Simulation summary

Pb8Mg2TeS5Se4 [Amm2]
functional: PET-OMat-S (machine-learned potential)
mean atomic volume: 27.7 Å3/atom

Co3Mn [R-3m]
functional: PBEsol+DMFT
maximum long-time d-shell magnetic moment in the paramagnetic phase: 1.732 Bohr magnetons
maximum short-time (τ = 0) d-shell moment: 2.592 Bohr magnetons
effective mass enhancement: 2.385

CuCo3LaC [P6/mmm], substitutional germanium impurity at the carbon site, substitution level 1/6
functional: LDA
mean density of states in a window of roughly ±0.4 eV centred on E_F: 1.025 states/eV per atom

Ca3AsP2 [P-62m], neutral interstitial nitrogen, 36-atom supercell, referenced to the pure elements
functional: MACE-MPA-0 (machine-learned potential)
E_f: 0.07 eV

SnPbMgS3 [P3m1], neutral lead on the tin site, 24-atom supercell, referenced to the pure elements
functional: HSE06
E_f: -0.43 eV

ZnBi2O4 [C2/m], (010) surface, 3.4 Å film
functional: HSE06
specific surface energy: 0.35 J/m²

Hg5Be2Te7 [Cm], neutral mercury vacancy (site 4 of 5), 42-atom supercell, referenced to the pure elements
functional: mBEEF
remark: doubtful: it includes the strain energy of another functional's geometry
E_f: 1.50 eV

copper monoxide [P4/nmm]
functional: rev-vdW-DF2
mean density of states in a window of roughly ±0.4 eV centred on E_F: 0.499 states/eV per atom

tungsten hemiboride [I4/mcm], substitutional yttrium impurity at the tungsten site, substitution level 1/16
functional: HSE06
mean density of states in a window of roughly ±0.4 eV centred on E_F: 0.386 states/eV per atom

TaV5C6 [C2/m]
functional: HSE06
remark: doubtful: it includes the strain energy of another functional's geometry
formation energy from the elements: -0.56 eV atom⁻¹

InAuPt2La3Mg2 [Amm2], neutral magnesium on the indium site, 36-atom supercell, referenced to the pure elements
functional: r²SCAN
E_f: 0.42 eV

Ga7As5Sb2 [Imm2], neutral Sb-on-As antisite (site 3 of 3), 28-atom cell
functional: r²SCAN
calculated largest gap near E_F: 0.354 eV
calculated HOMO-LUMO gap: 0.354 eV

Co4Fe, (0001)-cut slab, around 8 Å thick, {111} surface in the parent cubic setting, substitutional Mn on the outermost Co sites
functional: vdW-DF2
mean density of states in a window of roughly ±0.2 eV centred on E_F: 0.935 states/eV per atom
spin polarisation in the vicinity of the Fermi level: -57.59 %
highest spin moment of any atom: 3.788 Bohr magnetons

Sn3CuBa2 [Fmmm], neutral barium vacancy (next to 4 Cu and 8 Sn), 24-atom supercell, referenced to the pure elements
functional: optB88-vdW
remark: doubtful: it includes the strain energy of another functional's geometry
E_f: 3.48 eV

La2IrAu3Ga4 [P-4m2], neutral Ga vacancy (site 1 of 3), 30-atom cell, from the pure elements
functional: r²SCAN+rVV10
E_f: 1.54 eV

CaYNi2As2 [P-3m1], Na substituting for Ca, 1 in 4
functional: HSE03
mean density of states in a window of roughly ±0.4 eV centred on E_F: 0.328 states/eV per atom

Pd5LaCaP2 [P4/mmm], substitutional zirconium impurity at the lanthanum site, substitution level 1/4
functional: r²SCAN-L
remark: doubtful: it includes the strain energy of another functional's geometry
substitution energy: 2.09 eV

Ga2V3HfN2 [P3m1], substitutional oxygen impurity at the nitrogen site (next to 3 Hf and 3 V), substitution level 1/8
functional: HSE06
substitution energy: -0.86 eV

Ni4GdGe [Cmmm]
functional: PBEsol
B_0: 162 GPa

magnesium ditelluride [Pnnm], (010)-oriented surface, 7.0 Å thick film
functional: HSE06
specific surface energy: 0.25 J/m²

V2O3 [C2/m], (100) surface, 5.0 Å film
functional: HSEsol
mean density of states in a window of roughly ±0.2 eV centred on E_F: 0.246 states/eV per atom

InCuMg2S4 [I-42m], (100)-oriented surface, 11.2 Å thick film
functional: r²SCAN
specific surface energy: 1.24 J/m²

AgLi4Lu [P6/mmm]
functional: PBEsol
formation energy from the elements: 0.01 eV atom⁻¹

Ni4PdCo3 [Pmm2], substitutional manganese impurity at the cobalt site (next to 6 Co, 2 Ni and 4 Pd), substitution level 1/12
functional: r²SCAN
a-axis length: 2.526 angstrom
cell parameter along the b axis: 3.510 angstrom
c: 10.24 angstrom
average distance from the dopant site to its 12 nearest neighbors: 2.603 angstrom
ΔV_atom/V_atom: 1.101 %